DFT results

Q: What does r2SCAN meta-GGA give for Rh2 Sr1 Zn2 (space group I4/mmm)?
A: The abs. cross section per particle volume (small sphere in water, 400–700 nm) is 16 μm²/μm³ and the abs. cross section per particle volume (small sphere in water, 700–1350 nm) is 5.2 μm²/μm³.

Task: estimate the r2SCAN meta-GGA result for Ag1 La1 O2 (space group P63/mmc).
Answer: average Ag Bader charge 0.44 e, average La Bader charge 2.13 e and average O Bader charge -1.29 e